Simulation summary

At the DFT (r2SCAN) level, MgAg2SiSe4 (space group I-42m) (-1.5% uniaxial strain along [001]) (remark: without LO-TO splitting) shows a highest-frequency Γ mode without LO–TO splitting of 409 1/cm. According to DFT (r2SCAN), CdAsP (space group I212121) (remark: without LO-TO splitting) has a highest-frequency Γ mode without LO–TO splitting of 364 1/cm. At the DFT (r2SCAN) level, Ba6SrCa2Zn3 (space group Cmm2) (biaxially strained by +3% in the (001) plane) (remark: without LO-TO splitting) shows a highest-frequency Γ mode without LO–TO splitting of 138 1/cm. According to DFT (r2SCAN), Hf3As4 (space group I-43d) (remark: without LO-TO splitting) has a highest-frequency Γ mode without LO–TO splitting of 211 1/cm. According to DFT (r2SCAN), Al3B2As5 (space group R3m) (remark: without LO-TO splitting) has a highest-frequency Γ mode without LO–TO splitting of 639 1/cm. According to DFT-PBEsol, GaAl5SbAs5 (space group P3m1) ((0001)-plane biaxial strain: -4.5%, cell clamped out of plane) (remark: without LO-TO splitting) has a highest-frequency Γ mode without LO–TO splitting of 404 1/cm. At the r2SCAN+rVV10 level, lead(II) oxalate (space group C2/c) (in the SnC2O4 lattice) (remark: without LO-TO splitting) shows a highest-frequency Γ mode without LO–TO splitting of 1618 1/cm. At the hybrid DFT (HSE06) level, KHI2 (space group I4/mcm) (-1.5% biaxial strain in the (001) plane) (remark: without LO-TO splitting) shows a highest-frequency Γ mode without LO–TO splitting of 701 1/cm. At the DFT-PBEsol level, ZnIn2GeN4 (space group I-42m) (remark: without LO-TO splitting) shows a highest-frequency Γ mode without LO–TO splitting of 678 1/cm. According to SevenNet-0 (machine-learned potential), NbNi2 (space group Cmcm) (biaxially strained by +1.6% in the (001) plane) (remark: without LO-TO splitting) has a highest-frequency Γ mode without LO–TO splitting of 239 1/cm. At the DFT-PBEsol level, BaAg2SiSe4 (space group I-42m) ((001)-plane biaxial strain: +1.5%, cell clamped out of plane) (remark: without LO-TO splitting) shows a highest-frequency Γ mode without LO–TO splitting of 393 1/cm. According to DFT-PBEsol, magnesium boronitride (space group P4/mmm) (remark: without LO-TO splitting) has a highest-frequency Γ mode without LO–TO splitting of 1744 1/cm. According to PET-OMAD-S (machine-learned potential), VIr2Rh (space group P4/mmm) (-2% biaxial strain in the (110) plane) (remark: without LO-TO splitting) has a highest-frequency Γ mode without LO–TO splitting of 251 1/cm. According to DFT-PBEsol, ordered GaP0.75As0.25 (space group R-3m) (remark: without LO-TO splitting) has a highest-frequency Γ mode without LO–TO splitting of 247 1/cm. At the rev-vdW-DF2 level, ZrRh2Cu (space group P4/mmm) (remark: without LO-TO splitting) shows a highest-frequency Γ mode without LO–TO splitting of 227 1/cm. According to DFT-PBEsol, CaCu2In (space group Fm-3m) (remark: without LO-TO splitting) has a highest-frequency Γ mode without LO–TO splitting of 232 1/cm. At the r2SCAN+D3(BJ) level, HfTiSe2Te2 (space group P-3m1) (+1.5% uniaxial strain along [11-20], other dimensions held) (remark: without LO-TO splitting) shows a highest-frequency Γ mode without LO–TO splitting of 268 1/cm. At the PET-OMAD-S (machine-learned potential) level, Ca2Co2BSi (space group Immm) (biaxially strained by -2% in the (100) plane) (remark: without LO-TO splitting) shows a highest-frequency Γ mode without LO–TO splitting of 849 1/cm. According to DFT (r2SCAN), ordered Mg1.5Hg0.5MnTe3 (space group P3m1) (remark: not the ground state; without LO-TO splitting) has a highest-frequency Γ mode without LO–TO splitting of 277 1/cm. According to GFN1-xTB (tight binding), ZrPt8 (space group I4/mmm) (remark: without LO-TO splitting) has a highest-frequency Γ mode without LO–TO splitting of 146 1/cm. According to DFT (r2SCAN), SrZn2O3 (space group Immm) (remark: without LO-TO splitting) has a highest-frequency Γ mode without LO–TO splitting of 586 1/cm. At the hybrid DFT (HSE06) level, ordered Mg0.2Zn0.8Se0.4Te0.6 (space group R3m) ([1-100] axis strained uniaxially by +2%) (remark: without LO-TO splitting) shows a highest-frequency Γ mode without LO–TO splitting of 299 1/cm. According to PET-MAD-S 1.6 (machine-learned potential), TiLi (space group P4/nmm) (remark: without LO-TO splitting) has a highest-frequency Γ mode without LO–TO splitting of 331 1/cm. According to rVV10, Ti3TaSe6Te2 (space group P2/m) (in the Hf3TaSe6Te2 lattice) (remark: without LO-TO splitting) has a highest-frequency Γ mode without LO–TO splitting of 253 1/cm. At the PET-OMat-S (machine-learned potential) level, AuGeSb (space group P3m1) (remark: doubtful: it relaxed to a cell whose proportions differ from the given one's by over 8%; without LO-TO splitting) shows a highest-frequency Γ mode without LO–TO splitting of 134 1/cm. At the DFT-PBEsol level, Ni4N (space group Pm-3m) (+1.2% biaxial strain in the (001) plane) (remark: without LO-TO splitting) shows a highest-frequency Γ mode without LO–TO splitting of 612 1/cm. At the SevenNet-l3i5 (machine-learned potential) level, NbPtAl2 (space group P4/mmm) ([001] axis strained uniaxially by +0.75%) (remark: without LO-TO splitting) shows a highest-frequency Γ mode without LO–TO splitting of 363 1/cm. According to rVV10, HfPt3S8 (space group P-3m1) (biaxially strained by +3% in the (0001) plane) (remark: without LO-TO splitting) has a highest-frequency Γ mode without LO–TO splitting of 311 1/cm. According to DFT (r2SCAN), In6AsP2Sb3 (space group C2/m) (remark: without LO-TO splitting) has a highest-frequency Γ mode without LO–TO splitting of 225 1/cm. At the SevenNet-0 (machine-learned potential) level, CuSiAsO (space group R3m) (remark: without LO-TO splitting) shows a highest-frequency Γ mode without LO–TO splitting of 730 1/cm. According to hybrid DFT (HSE06), WRuIrCo (space group Pmmm) (remark: without LO-TO splitting) has a highest-frequency Γ mode without LO–TO splitting of 244 1/cm. According to DFT-PBEsol, RbFeF6 (space group R-3m) (remark: without LO-TO splitting) has a highest-frequency Γ mode without LO–TO splitting of 666 1/cm.